Calculated properties

[optB88-vdW] PbGe3S4 (No. 6): calculated smallest direct gap = 1.272 eV